DFT results

Task: estimate the r²SCAN result for the SnPbSe$_2$(100) surface (#65) (10.6 Å film) (remark: doubtful).
Answer: vacuum work function 4.2 eV

Task: estimate the r²SCAN+rVV10 result for the (10-10) surface of Mn2Ga2Si (P-3m1) (10.4 Å film).
Answer: vacuum work function 4.4 eV

Q: What does GGA-PBEsol give for the (001) face of FeB (iron monoboride) (#62) (4.0 Å film)?
A: The vacuum work function is 4.9 eV.
Measurements on FeB (Pnma) find a work function of 3.6 eV.

Task: estimate the vdW-DF-cx result for the Ni$_5$Pt$_2$Fe$_2$(100) surface (#12) (12.0 Å film).
Answer: vacuum work function 5.0 eV

Q: What does SOGGA give for the Zn$_6$Pd$_5$(010) surface (#12) (12.8 Å film)?
A: The vacuum work function is 4.6 eV.

Q: What does GGA-PBEsol give for a thin (100)-oriented layer of Zn$_4$AgNi (about 13 Å thick ({001} on the underlying tetragonal axes), with Cu for the outermost Zn)?
A: The vacuum work function is 4.6 eV.

Q: What does GGA-PBEsol give for the SnAuPdSb(11$\bar{2}$0) surface (#156) (8.4 Å film)?
A: The vacuum work function is 4.6 eV.

Task: estimate the r²SCAN+rVV10 result for the FeZr$_2$Si$_2$(100) surface (#127) (6.1 Å film).
Answer: vacuum work function 3.6 eV

Q: What does WC give for the MoNb(110) surface (#221) (13.6 Å film)?
A: The vacuum work function is 4.2 eV.

Task: estimate the HISS result for a sheet of TiTe (P4/nmm) (3 layers).
Answer: vacuum work function 4.0 eV

Q: What does DFT-LDA give for a nanosheet of NiSe (nickel selenide) (#164) (2 layers)?
A: The vacuum work function is 4.7 eV.

Q: What does r²SCAN+rVV10 give for the (11-20) surface of CaYTeSe (R3m) (6.3 Å film)?
A: The vacuum work function is 2.7 eV.

Q: What does r²SCAN give for the AuNi$_2$Hf$_2$(100) surface (#127) (10.4 Å film)?
A: The vacuum work function is 3.7 eV.

Q: What does HSE give for the Cu$_5$Pt$_4$(001) surface (#139) (5.7 Å film)?
A: The vacuum work function is 5.2 eV.

Task: estimate the r²SCAN result for the (110) surface of CoCu3Al (I4mm) (3.8 Å film).
Answer: vacuum work function 4.6 eV

Task: estimate the HISS result for the Zn$_2$CoSc$_3$(110) surface (#123) (6.8 Å film) (remark: doubtful).
Answer: vacuum work function 3.8 eV

Task: estimate the MS1 result for the (110) face of TaAs$_2$ (tantalum diarsenide) (#139) (9.6 Å film).
Answer: vacuum work function 4.2 eV

Q: What does r²SCAN give for a thin (101)-oriented layer of GaZr$_4$Si (about 8 Å thick (on the ordered crystal's own axes), with Cd for the outermost Ga)?
A: The vacuum work function is 3.6 eV.

Task: estimate the HSE result for the (11-20) surface of MgZr3Rh4 (R-3m) (4.6 Å film).
Answer: vacuum work function 3.9 eV

Q: What does HSE give for the AuCaSr$_2$(001) surface (#62) (10.7 Å film)?
A: The vacuum work function is 2.5 eV.

Q: What does HSE give for the Bi$_2$Sn$_3$PdSr$_3$(10$\bar{1}$0) surface (#189) (14.1 Å film) (remark: doubtful)?
A: The vacuum work function is 3.0 eV.

Q: What does HISS give for the Ni$_2$PdPtFe$_2$(110) surface (#123) (3.7 Å film) (remark: doubtful)?
A: The vacuum work function is 4.7 eV.

Task: estimate the rev-vdW-DF2 result for the Pt$_8$Mg(110) surface (#139) (17.6 Å film).
Answer: vacuum work function 5.8 eV

Task: estimate the r²SCAN result for the ZnAg$_2$Sc(110) surface (#99) (11.7 Å film).
Answer: vacuum work function 4.0 eV

Task: estimate the LDA+SOC result for the MnSc$_2$Mg(110) surface (#123) (4.5 Å film).
Answer: vacuum work function 3.5 eV

Task: estimate the GGA-PBEsol result for the Ir$_3$Si(101) surface (#140) (10.9 Å film).
Answer: vacuum work function 5.2 eV

Q: What does HSE give for a thin (100)-oriented layer of ZnPt$_2$SrGe (about 9 Å thick (on the ordered crystal's own axes), with Ni for the outermost Pt)?
A: The vacuum work function is 3.4 eV.

Task: estimate the HISS+SOC result for the Al$_3$IrCa$_3$Si$_2$(10$\bar{1}$0) surface (#189) (5.9 Å film).
Answer: vacuum work function 3.3 eV

Q: What does r²SCAN give for the (10-10) surface of Ca3NiAl3Si2 (P-62m) (11.8 Å film)?
A: The vacuum work function is 3.0 eV.

Task: estimate the GGA-PBEsol result for the Cu$_2$NiCo$_4$(11$\bar{2}$0) surface (#160) (6.1 Å film).
Answer: vacuum work function 4.6 eV

Q: What does HSEsol+SOC give for the W$_3$HfC$_4$(010) surface (#12) (7.8 Å film)?
A: The vacuum work function is 4.2 eV.

Task: estimate the r²SCAN result for a thin (100)-oriented layer of HfSc$_5$N$_4$ (about 13 Å thick (on the ordered crystal's own axes), with In for the outermost Sc).
Answer: vacuum work function 3.7 eV